PBEsol on rescaled r2SCAN geometries run on Ru2Al3 in I4/mmm, free-standing 0.36 nm thick (101) film, 6 atomic layers, both faces Al-terminated and cut 0.58 Å above the next Al layer, 300 K, current along [010] (remark: not checked against measurements; partly reconstructed from the ideal cut) finished: Sharvin conductance per unit width = 2.99 G₀/nm, ballistic conductance normalised to cross-sectional area = 0.644 ×10¹⁵ S/m², ballistic conductance per unit area relative to bulk = 1.31, fraction of bulk conductivity at the same constant scattering time = 0.850
HSE06 on r2SCAN geometries run on amorphous InZnO_x (In/Zn = 1/5), O atom (bonded to 1 In and 3 Zn; 3.86 Å from the defect) at an O vacancy holding one H (charge -1; as H on metal; the missing O was bonded to 1 In and 3 Zn; nearest metals Zn at 1.7 Å, Zn at 1.9 Å, In at 2.1 Å, Zn at 2.6 Å and Zn at 2.9 Å) (remark: such values missed their lab check; a learned potential made the glass; it may ionize in a larger cell; metals trap two of the electrons, and in HSE06 such forms are almost never as stable as charge +1) finished: C_Q(¹⁷O) = -2.91 MHz
r2SCAN+rVV10 with PBEsol's Born charges and ε∞ run on anatase TiO₂:Mg,W (1 Mg and 1 W at Ti sites, 16-formula-unit cell), lowest arrangement found, stress-free, space group Pmm2, the ideal anatase cell's axes a ≤ b, single domain at 0 K and fixed strain (remark: this method missed its lab check) finished: dielectric constant along a between fields of ±1 MV/cm = 62.2, polarization change ΔP along a under an applied field of 1 MV/cm = 5.42 μC/cm2, capacitive energy density at an a-axis electric field of 1 MV/cm = 2.67 J/cm³
r2SCAN+rVV10 run on Pca2_1 Hf₀.₅Zr₀.₅O₂ (111) slab in vacuum (6 cation layers), polar axis c, Hf and Zr in alternate planes, with 1 × (OH⁻ added on the positive face and H⁺ added on the negative face), doped with 1 Si for Hf per 45 Å² cell, dopants in the outermost cation layer at the polarization's negative face (remark: not checked against measurements; includes a lasting rearrangement of the host) finished: mean effective co-ordination number of silicon = 4.0, avg. bond length (Si) = 1.642 angstrom, average net Bader charge per Si atom = 3.20 e, average change in bond vectors far from the dopants = 0.00 angstrom
ωB97M-V/SMD//B3LYP-D4 run on first intermediate in the aqueous cleavage of the Nb-N bond of NbO(OH)2-NHNbO(OH)2 (a cluster model of the oxidised surface of a nitride of Nb) by HF2⁻, 3 further explicit waters, etchant at 1 mol/L, a path on which the metal first binds the new group; at this point: with the bond whole and a new group other than water on the metal finished: Wiberg bond order (WBO) of the niobium–nitrogen bond to the leaving group = 0.41, Wiberg bond order (WBO) of the new niobium–fluorine bond = 0.58
r2SCAN run on Zr in P63/mmc, Ir migration by the vacancy mechanism, on Zr's site, paired with a vacancy of Zr (remark: this method missed its lab check on differences between solutes) finished: Ea for diffusion, equilibrium cv = 3.07 eV, activation energy for diffusion with a frozen-in vacancy concentration = 0.78 eV
LAK on r2SCAN geometries run on GaSb (F-43m) with Ge on 1.56% of the Sb sites (2.7×10²⁰ cm⁻³), periodic array of neutral dopants, at the undoped r2SCAN+rVV10 lattice, no spin-orbit coupling (remark: the same calculation in HSE06 missed its lab check) finished: calculated doping-induced band gap change between the host-like band edges = -0.022 eV
HSE06 run on c-In₂O₃, point defect Rh(In), charge +2, spin 1, on the In site with 6 O at a mean 2.18 Å, about Ci symmetry, nucleus: In with 6 O at 2.12 to 2.28 Å, 3.35 Å from the atom with the most spin, mean of 2 alike (remark: the isotropic part lacks core polarization) finished: ¹¹⁵In isotropic hyperfine constant = -4.73 MHz, anisotropic ¹¹⁵In hyperfine interaction constant b (A∥ = a + 2b) = 0.35 MHz
r2SCAN molecular dynamics run on Si(100)-(2×1), with one Cl on each dimer atom, recoil ejection of Si from the surface, kick along the outward normal to the Si atom, which has 4 Si-Si bonds to the surface and lies 3.15 Å below the highest atom, 1.18 nm² cell at 0 K, one trajectory after a recoil of 13.44 eV finished: normal kinetic energy of the Si atom at 59.55 fs = 1.57 eV, normal kinetic energy of the Si atom at 75.25 fs = 1.37 eV, normal kinetic energy of the Si atom at 93.17 fs = 0.98 eV, normal kinetic energy of the Si atom at 114.98 fs = 0.62 eV, normal kinetic energy of the Si atom at 142.18 fs = 0.49 eV, normal kinetic energy of the Si atom at 170.3 fs = 0.36 eV
HISS run on AlN, C(N)-V(Al) associate, net spin 0 μB at charge +2 and 1 μB at charge +1 (remark: it has rearranged away from the named sites; the same atoms are lower as another defect; one charge is never the lowest (negative U); an unsure charge correction; such values missed their lab check) finished: vertical luminescence energy for conduction-band electron capture, initial defect charge +2 = 2.16 eV, vertical optical transition energy for electron ionization at q = +1 = 4.72 eV, vertical PL energy, valence band hole captured by the defect at q = +1 = 1.90 eV, E_abs for hole photoemission to the valence band from q = +2 (vertical) = 4.45 eV
optB88-vdW//rev-vdW-DF2 run on atomic fluorine adsorbed on the Al-terminated (110) surface of Al₃Ta with 8.6 preadsorbed carbon atoms per nm², 1.4 nm² cell (remark: the same calculation in rev-vdW-DF2 missed its lab check on clean surfaces; the surface itself rearranges; the layer rearranges into a lower form than its reference; an adsorbed state may be short-lived; the layer has a lower arrangement that the search missed; may include a further rebuilding of the surface) finished: chemisorption or physisorption energy (negative if bound) = -6.59 eV
PBEsol on HSE06 geometries run on baddeleyite (ZrO₂), Cl(O)-Ta(Zr) associate, charge +1, spin 1/2, on the O site with 3 Zr at a mean 2.09 Å, about C1 symmetry, nucleus: Ta with 6 O at 2.03 to 2.20 Å and 1 Cl at 2.37 Å, part of the defect and with the most spin (remark: transition-metal guests' couplings missed their lab check; the orbital term is left out, and may be large; the isotropic part lacks core polarization) finished: A_dip(¹⁸¹Ta) (A∥ = A_iso + 2A_dip) = 42.0 MHz
HSE06 run on MgO in Fm-3m, Re on Mg's site, net spin 2 μB at charge +3 and 3 μB at charge +2 (remark: the carrier changes its orbital on the way; from an extrapolated curve; such barriers missed their lab check, and real ones can be far lower) finished: height of the crossing point above the initial-state minimum in the configuration coordinate diagram, hole capture at q = +2 = 0.00 eV
rev-vdW-DF2 run on α-cristobalite SiO₂(101) with a single-silanol density of 4.9 nm⁻², band of the Si-H stretch of SiH bonded to two N and O (one mode per cell) at the reacting site after the step Hf-O-H* + SiH(NMe2)3 → Hf-O-SiH(NMe2)2* + HNMe2 (earlier: HfCl4 binds at O-H and loses Cl as HCl, then H2O replaces the grafted group's Cl with OH, releasing HCl (three times)), 1.6 nm² cell (remark: such values missed their lab check in r2SCAN+rVV10; the product may have lower forms) finished: ω_harm = 2158 cm-1
r2SCAN run on amorphous In-Ga-Zn-O (In:Ga:Zn = 5:1:6), O atom (bonded to 1 In, 1 Ga and 1 Zn at 1.80 to 2.07 Å), defect-free, quenched sample 7 (remark: such values missed their lab check; a learned potential made the glass) finished: C_Q(¹⁷O) = 4.95 MHz, quadrupolar asymmetry = 0.66
r2SCAN run on Bi-doped GaN (P63mc, 2.78% of N sites substituted, 1.2×10²¹ cm⁻³), periodic array of neutral dopants, at the undoped r2SCAN lattice (remark: not checked against measurements) finished: mean stress-free linear lattice strain = 1.084 %, lattice strain Δc/c₀ at zero stress = 1.116 %, eigenstrain perpendicular to the c axis = 1.069 %, linear lattice dilation per unit dopant density = 8.88 Å^3, calculated shift in band-gap energy when only the dopants' lattice strain is included = -0.220 eV
r2SCAN+rVV10 run on amorphous phase of As₂Se₃, reaction Se-Se + HCl → Se-Cl + H-Se of one molecule with one Se-Se bond, at one 2.33 Å bond picked as typical, with the attacked Se bonded to 1 Se and 1 As, and the leaving Se to 1 Se and 1 As at an angle of 108° to the bond, in the product (remark: a learned potential made the glass) finished: q_Bader(attacked Se) = 0.09 e, Bader charge on the leaving Se atom = -0.09 e, AIM charge on the chlorine atom from the reactant molecule = -0.40 e, Bader charge q(H) of the transferred atom = -0.03 e
PBEsol run on isolated Co adatom on a pseudomorphic Cu monolayer on Rh(111) (remark: the added element's arrangement is assumed) finished: place-exchange energy with a surface atom = -0.786 eV
r2SCAN with a full core hole run on amorphous In-Ga-Zn-O (In:Ga:Zn = 1:1:2), O atom (of a hydroxyl; neighbours Zn at 1.97 Å (which has 4 O), Zn at 2.00 Å (4 O), Zn at 2.38 Å (4 O); H at 0.982 Å; 0.98 Å from the defect) at interstitial H (charge +1; as a hydroxyl; nearest metals Zn at 2.3 Å, Zn at 2.4 Å, Ga at 2.8 Å, Zn at 3.1 Å and Ga at 3.2 Å), 1 eV broadening, energy scale calibrated to ZnO's measured peak (remark: not checked against measurements; a learned potential made the glass) finished: O K-edge absorption cross section at the 1st of 2 peaks = 1.18 Mb, peak absorption cross section at the oxygen K edge (2nd peak out of 2) = 0.75 Mb
transition-state theory with Eckart tunneling on ωB97M-V//ωB97X-D3(BJ) run on IrCl₃ + HN(CH₃)₂ → Ir(N(CH₃)₂)Cl₂ + HCl (protonolysis, gas phase) (remark: this method missed its lab check on rates; needs a change of spin, so may be far slower; overstated, as the saddle lies below the reactants; the pair may be trapped as a complex; strong spin-orbit coupling is left out) finished: log10 of the per-collision reaction probability at 100 °C for the triplet pathway in the high-pressure limit = -1.7, log10 of the per-collision reaction probability at 200 °C for the triplet pathway in the high-pressure limit = -2.4, log10 of the per-collision reaction probability at 300 °C for the triplet pathway in the high-pressure limit = -2.9, log10 of the per-collision reaction probability at 400 °C for the triplet pathway in the high-pressure limit = -3.1
RPBE on rescaled r2SCAN geometries run on TiAlN₂ in I4₁/amd, no. 141, diffusion of interstitial C, at rest C takes a site of N and pushes that atom out (remark: not checked against measurements) finished: 3D migration energy barrier Em without zero-point correction = 2.30 eV, ZPE-corrected 3D migration barrier (ZPE from r2SCAN) = 2.25 eV
rev-vdW-DF2//r2SCAN+rVV10 run on clean α-Al₂O₃(0001), reaction AlCl3* + en(g) → AlCl3(en)* (en = ethylenediamine) at a top Al atom (originally bonded to 3 O), 1.37 nm² cell (remark: not checked against measurements; a state may be metastable) finished: ΔE_uptake of the ligand = 0.07 eV
r2SCAN+rVV10 run on bare amorphous InGaZnO4, band of the umbrella of CH3 bonded to Ga (mixed with the umbrella of CH3 bonded to two Zn; one mode per cell) at the reacting site after the step AlMe2* → AlMe* + Me* (earlier: AlMe3 monomer dissociates at its bond to Me), 1.2 nm² cell (remark: one small patch, and a learned potential made the glass; the product may have lower forms) finished: assigned motion's contribution to the vibrational band = 63 %
HSE06 on r2SCAN geometries run on amorphous GaZnO_x (Ga/Zn = 1/2), O atom (bonded to 1 Ga and 3 Zn; 2.96 Å from the defect) at an O vacancy (charge +2; the missing O was bonded to 1 Ga and 2 Zn; nearest metals Zn at 2.3 Å, Zn at 2.6 Å, Ga at 2.9 Å, Zn at 3.1 Å and Zn at 3.1 Å) (remark: such values missed their lab check; a learned potential made the glass) finished: C_Q(¹⁷O) = -1.91 MHz